Computed values

| Compound | Space group | System | Functional | Remark | Result |
|---|---|---|---|---|---|
| amorphous indium gallium oxide with an atomic In:Ga ratio of 1:5 | - | In atom (neighbours O at 2.05, 2.06, 2.08, 2.12 and 2.57 Å; nearest metal In at 3.04 Å; 2.8 Å from the defect) at an O vacancy with one H 2.8 Å away (charge 0; as H on metal; the missing O was bonded to 1 In and 2 Ga; the metals nearest to the vacant site are Ga at 2.1 Å, In at 2.2 Å, Ga at 2.6 Å, In at 2.8 Å and Ga at 3.2 Å) | HSE06 on r2SCAN geometries | a learned potential made the glass; this form is never the stable one in HSE06 | s-orbital spin population in the atom's PAW sphere 0.022 electrons; on-site p spin magnetisation within the PAW radius 0.014 electrons; d contribution to the atomic spin moment inside the PAW sphere 0.010 electrons |
| β-Si₃N₄(0001) surface with 6.0 NH₂/nm² and 6.0 NH/nm² | - | reaction N-H* + NiCp2 → N-Ni(C5H5)* + CpH (first ligand exchange), 1.50 nm² cell | transition-state theory on r2SCAN+rVV10 | this method missed its lab check on barriers; a second program differs on some of this step's energies | log10 of the rate coefficient in s⁻¹ for crossing the barrier out of the adsorbed state at 100 °C -9.7; log10 of the rate coefficient in s⁻¹ for crossing the barrier out of the adsorbed state at 200 °C -5.0; log10 of the rate coefficient in s⁻¹ for crossing the barrier out of the adsorbed state at 300 °C -1.9; log10 of the rate coefficient in s⁻¹ for crossing the barrier out of the adsorbed state at 400 °C 0.2 |
| TiN | - | vacancy-mediated vanadium diffusion on the Ti sublattice, path: the lowest for long-range travel | r²SCAN | not checked against measurements | migration barrier 3.69 eV |
| outward migration of atomic phosphorus at the scandium-terminated (010) surface of ScSi | - | axes c < a < b, 1.7 P atoms/nm², from its most stable site 2.15 to 4.3 Å deep to that on the surface | RPBE on rescaled rev-vdW-DF2 geometries | not checked against measurements; run without spin, though it may be magnetic; the saddle leads to a state with a displaced host atom; not the effective barrier, as the route passes a lower minimum that would trap the atom | saddle-point energy relative to the initial site, ZPE not included 0.78 eV |
| TiSi₂ | Cmcm, no. 63 | Cl interstitial migration, on the way Cl takes a site of Si and pushes that atom out, in the fastest direction, along [001] | r2SCAN + harmonic transition-state theory | not checked against measurements; one hop wasn't confirmed by a DFT saddle, so a barrier may be higher; most of the impurity would be trapped at vacancies, so a measured diffusivity would be lower; reaching this path from the most stable site may cost more | log10 of the diffusion coefficient in m²/s at 100 °C -18.1; log10 of the diffusion coefficient in m²/s at 400 °C -12.6; log10 of the diffusion coefficient in m²/s at 800 °C -10.1; diffusion activation energy Q (from the slope of the Arrhenius plot at 400 °C) 0.91 eV; log10 D0 (D0 in m²/s, T = 400 °C) -5.8 |
| Ni2Al3 | P-3m1 | Zn migration by the vacancy mechanism, on Ni's site, paired with a vacancy of Ni | optB86b-vdW on r2SCAN geometries | not checked against measurements | solute–vacancy binding enthalpy at 0 K (positive when the pair is bound) 0.11 eV |
| the reaction AlF3* → AlF2* + F* on Al-terminated D023-ZrAl3(110) | - | - | rev-vdW-DF2 | this method puts whole depositions too far uphill | ΔE of reaction with adsorbates at infinite separation 0.29 eV |
| O vacancy with added F near the HfO₂/Si(001) interface | - | 6.5 Å into the amorphous HfO2 from interface 1, the upper (001) face of Si against HfO2 | HISS | one site in one model; a lower structure may be missing; not checked against measurements | energy gained on binding a free fluorine atom when the Fermi level lies at the valence band maximum of silicon 5.77 eV; BE relative to gas-phase atomic F (EF = (EC + EV)/2 of Si, positive = favorable binding) 6.47 eV |
| α-cristobalite SiO₂(101) slab bearing 4.9 single silanols (≡Si-OH) per square nanometer of surface | - | band of the bend of OH bonded to Hf and Si (one mode per cell) at the reacting site before the step O-HfCl3* + H2Se → O-HfCl2(SeH)* + HCl (earlier: HfCl4 binds at O-H and loses Cl as HCl), 1.6 nm² cell | GGA-PBEsol | not checked against measurements; rough, from few k-points | infrared band strength per cell, summed over the two in-plane axes 96 km/mol |
| Al(EtCp)Cl2 adsorbed on Al/Ru-terminated RuAl(110) | - | - | detailed balance with unit sticking on r2SCAN+rVV10//rev-vdW-DF2 | the same calculation in rev-vdW-DF2 missed its lab check on binding energies; an adsorbate's ring lies on the surface, and has nearly left its metal; the slab's lower magnetic state isn't used | log10 of the desorption rate constant in s⁻¹ at 200 °C -20.1; log10 of the desorption rate constant in s⁻¹ at 300 °C -13.2; log10 of the desorption rate constant in s⁻¹ at 400 °C -8.4 |
| ZrSi₂ | Cmcm, no. 63 | interstitial F atom (Fᵢ), most stable site, F next to 1 Si and 1 Zr | r²SCAN | - | q_Bader(F) -0.96 e; fluorine atomic volume V from Bader partitioning 9.4 Å3 |
| NiAl(001)/PbZr₀.₅Ti₀.₅O₃(001)/NiAl(001) capacitor (P4mm film, Ni-terminated electrodes) under short-circuit boundary conditions | - | 16 cation planes thick, ending in (Zr,Ti)O2 below and PbO above, ordered alloy, CsCl-type NiAl strained to fit the film, abrupt single-domain model, polarized toward the top interface, at the interface that the polarization points away from | r2SCAN+rVV10 | not checked against measurements | distance between the film's outermost cation plane and the first electrode plane 2.22 Å; interface-plane rumpling on the electrode side 0.01 Å; areal charge density σ of the nearer electrode half from Bader analysis 2.72 e/nm²; mean O Bader charge (outermost O sites of the film) -1.22 e; maximum height of the film's O atoms above its outermost cation plane 0.35 Å |
| polar Pca2₁ HfO₂ containing Y on 12.5% of cation sites together with compensating O-site vacancies on 3.12% of O sites | - | clamped to the polar phase's (111) plane at +2% biaxial strain, in its own lowest orientation, one quasi-random Hf28Y4O62 cell | r²SCAN | not checked against measurements | relative energy (polar Pca2_1 film = 0) 0.0 meV per formula unit |
| orthorhombic (Pca2_1) HfO₂(001) ferroelectric capacitor with Mo(110) electrodes at zero bias | - | 8 cation planes thick, bcc Mo strained to fit the film, abrupt single-domain model, polarization counted from cubic fluorite, with 1/2 O added for each outermost cation at its top interface, polarized away from the top interface | r2SCAN+rVV10 | not checked against measurements | zero-field Pz of the mid-film structure (cubic fluorite reference) 59.5 μC cm⁻²; mid-film electric displacement 61.1 μC cm⁻²; out-of-plane strain at the film center relative to bulk with the same in-plane lattice parameters -0.3 %; mean out-of-plane polar cation–anion off-centring in the bulk material 0.29 Å |
| monocation [Co(C₇H₆N₂)(OH)(H₂O)₃]⁺ in water solution | - | trigonal bipyramidal, quartet, ligand bound by 1 ring N, protonated at ring N; ligand, in any protonation state: benzimidazole | B3LYP-D4/C-PCM with no outer waters | - | O–H bond length of the H with the most positive partial charge 0.971 Å; zero-point vibrational energy (ZPVE) 541.1 kJ/mol; cobalt coordination number (CN) 5 |
| CH₂C(O)CHC(CH)O* → CHC(O)CHC(CH)O* + H* on Ir(100) | - | - | optB88-vdW//rev-vdW-DF2 | the same calculation in rev-vdW-DF2 missed its lab check | barrier height from the adsorbed reactant to the transition state 0.66 eV |
| amorphous In2O3 | - | In atom (bonded to 6 O; 2.30 Å from the defect) at an O vacancy (charge 0; the missing O was bonded to 4 In; nearest metals In at 1.7 Å, In at 2.0 Å, In at 2.3 Å, In at 2.7 Å and In at 3.4 Å) | LAK on r2SCAN geometries | such values missed their lab check, which had only other elements; a learned potential made the glass; the sign means little, as η is near 1 | ¹¹⁵In C_Q 194 MHz |
| amorphous gallium zinc oxide with an atomic Ga:Zn ratio of 1:5 | - | O atom (bonded to 1 Ga and 2 Zn; 3.19 Å from the defect) at an O vacancy (charge 0; the missing O was bonded to 1 Ga and 3 Zn; nearest metals Zn at 1.6 Å, Ga at 1.6 Å, Zn at 2.4 Å, Zn at 2.4 Å and Ga at 3.2 Å) | LAK on r2SCAN geometries | such values missed their lab check; a learned potential made the glass | ¹⁷O NMR quadrupolar coupling parameter C_Q 3.84 MHz |
| GaN | - | Mg–Cd complex (Mg(Ga)–Cd(Ga)), charge -1, spin 1/2, about Cs symmetry, nucleus: Mg with 4 N at 2.02 to 2.05 Å, part of the defect, 2.05 Å from the atom with the most spin | PBEsol on HSE06 geometries | - | e²qQ/h for ²⁵Mg 6.40 MHz; spin-up minus spin-down electron count in the atom's Voronoi cell 0.004 electrons |
| the aqueous cleavage of the Si-C bond of SiF3-CF3 (a cluster model of a low-k film, as made or after a plasma) by HF2⁻ | - | 3 further explicit waters, etchant at 1 mol/L, a second alternative to the lowest path found, associative path | PBE0-D3(BJ)/SMD//B3LYP-D4 | this method missed its lab check; rough, as a constrained structure stands in for a saddle | maximum Gibbs energy rise from the reactants or any minimum to a later transition state at 25 °C 110.6 kJ/mol |
| a-In–Ga–Zn–O with cation ratio In:Ga:Zn = 5:1:6 | - | Zn atom (bonded to 4 O; 3.44 Å from the defect) at an O vacancy with one H 2.4 Å away (charge -1; as H on metal; the missing O was bonded to 1 In and 2 Zn; the metals nearest to the vacant site are Zn at 1.5 Å, Zn at 1.6 Å, In at 2.4 Å, Zn at 2.8 Å and Zn at 2.9 Å) | r²SCAN | such values missed their lab check; a learned potential made the glass; it may ionize in a larger cell; metals trap two of the electrons, and in HSE06 such forms are almost never as stable as charge +1 | ⁶⁷Zn NQCC (C_Q) 26.5 MHz; asymmetry parameter η of the electric field gradient tensor 0.39 |
| amorphous indium zinc oxide with an atomic In:Zn ratio of 1:3 | - | Zn atom (neighbours O at 1.89, 1.93, 1.96 and 2.06 Å; nearest metal Zn at 2.68 Å; 2.51 Å from the defect) at interstitial H (charge +1; as a hydroxyl; nearest metals Zn at 2.3 Å, Zn at 2.5 Å, Zn at 2.5 Å, Zn at 2.5 Å and In at 2.6 Å) | HSE06 on r2SCAN geometries | such values missed their lab check; a learned potential made the glass | ⁶⁷Zn NQCC (C_Q) 30.4 MHz; asymmetry parameter η of the electric field gradient tensor 0.61 |
| fluorinated α-Al2O3(0001), with 10.2 F per nm² | - | ligand transfer F* + Sn(acac)2 → acac* + SnF(acac), which hands acac to a top Al atom (originally bonded to 2 O and 2 F), 1.37 nm² cell | HSE06-D3(BJ)//r2SCAN+rVV10 | r2SCAN+rVV10 missed its lab check on barriers; a lower path may exist; the saddle covers only part of the step; the saddle may be that of another motion; the starting site has a lower form | activation energy Ea, referenced to the adsorbed state 0.15 eV; transition-state energy relative to the separated reactants -0.43 eV; activation energy of the reverse reaction, measured from the adsorbed products 2.02 eV |
| amorphous indium zinc oxide with an atomic In:Zn ratio of 1:2 | - | O atom (of a hydroxyl; neighbours Zn at 1.88 Å (which has 4 O), In at 2.13 Å (5 O); H at 1.016 Å; 1.02 Å from the defect) at interstitial H (charge +1; as a hydroxyl; nearest metals Zn at 2.3 Å, In at 2.7 Å, Zn at 2.8 Å, In at 2.9 Å and Zn at 3.0 Å), 1 eV broadening, energy scale calibrated to ZnO's measured peak | r2SCAN with a full core hole | not checked against measurements; a learned potential made the glass; includes a lasting rearrangement of the glass | cross section at the 1st of 3 maxima in the O K-edge NEXAFS spectrum 0.77 Mb; maximum cross-section σ_max of O K-edge absorption peak 2 of 3 1.17 Mb; oxygen K-edge X-ray absorption cross section at peak 3 of 3 0.55 Mb |
| RuSi | Pm-3m, no. 221 | in hydrostatic tension | r²SCAN | past the first instability in r2SCAN | stress under hydrostatic tension at 6% mean linear strain 32.0 GPa; stress under hydrostatic tension at 8% mean linear strain 36.8 GPa; stress under hydrostatic tension at 10% mean linear strain 39.6 GPa; stress under hydrostatic tension at 12% mean linear strain 41.0 GPa; stress under hydrostatic tension at 14% mean linear strain 41.4 GPa; stress under hydrostatic tension at 16% mean linear strain 41.1 GPa |
| metal-ferroelectric-metal stack of (111)-oriented Pca2_1 Hf₀.₅Zr₀.₅O₂ and Ir(111) electrodes at zero bias | - | 6 cation planes thick, ordered alloy, fcc Ir strained to fit the film, abrupt single-domain model, polarization counted from cubic fluorite, with 1/2 N added for each outermost cation at its top interface, polarized toward the top interface | PBEsol on r2SCAN+rVV10 geometries | the same calculation in HSE06 missed its lab check | electron barrier Φe at the interface with negative bound polarization charge 1.85 eV; electron Schottky barrier height with polarization pointing toward the interface 1.99 eV; depth of the valence-band maximum below the electrode Fermi level (P away from the interface) 2.18 eV; hole injection barrier at the electrode to which the polarization points 2.04 eV |
| Ru | P6₃/mmc, no. 194 | random substitution of ruthenium by sulfur, 3.1 per 100 lattice sites | r2SCAN on PBEsol geometries | - | rough proportion of the projected density of states (PDOS) at the Fermi energy due to ruthenium 99 %; rough proportion of the projected density of states (PDOS) at the Fermi energy due to sulfur 1 % |
| a single Cu adatom on one layer of pseudomorphic Cu on Pt(111) | - | - | GGA-PBEsol | not checked against measurements; the added element's arrangement is assumed | activation energy for adatom hopping along the easiest direction 0.061 eV; exchange diffusion barrier with a surface atom 0.298 eV |
| reaction Hf(N(CH3)2)(NH2)(Cp)* → Hf(HN(CH3)2)Cp(NH)* on Hf/N-terminated HfN(100) | - | - | r2SCAN+rVV10//rev-vdW-DF2 | this method puts whole depositions too far uphill | ΔE of reaction with adsorbates at infinite separation 1.50 eV |
| GaP | - | H–vacancy complex (Hᵢ–Vac(P)), charge -1, spin 1/2, about Cs symmetry, nucleus: H with 1 Ga at 1.59 Å, part of the defect, 2.29 Å from the atom with the most spin | HSE | - | isotropic component of the ¹H hyperfine tensor -21.0 MHz; ¹H dipolar hyperfine coupling T (A∥ = a_iso + 2T) 8.41 MHz; spin-up minus spin-down electron count in the atom's Voronoi cell 0.087 electrons; s-orbital spin population in the atom's PAW sphere -0.005 electrons; spin-up minus spin-down p occupation in the atom's PAW sphere 0.003 electrons |
| bare monoclinic ZrO₂(-111) substrate | - | ordered monolayer of C6H6O (R-OH → RO* + H*, R = phenyl, H* on a surface anion), 4.51 molecules per nm², 2 per cell | r2SCAN+rVV10 on rev-vdW-DF2 geometries | this kind of calculation missed its lab check; such changes were mostly too negative | change in work function after coating, taken as the vacuum-level step with band bending neglected -0.40 eV |
| 4H-SiC | P6₃mc, no. 186 | substitutional Ag on the Si site (Ag(Si)), 4H polytype, charge -1, spin 1, on the hexagonal site of Si, about C3v symmetry, nucleus: C with 3 Si at 1.80 to 1.81 Å and 1 Ag at 2.13 Å, 3.53 Å from the atom with the most spin | r2SCAN on HSE06 geometries | in a test radical the isotropic part was over 25% off the all-electron value | A_iso(¹³C) -2.19 MHz; axial component b of the carbon-13 hyperfine tensor (A∥ = a + 2b) -0.76 MHz |